At the r2SCAN level, orthorhombic Sr3Sn2O7 (Cmcm) shows a ⟨q_Bader⟩(Sr) of 1.61 e, a ⟨q_Bader⟩(Sn) of 2.57 e and a ⟨q_Bader⟩(O) of -1.42 e.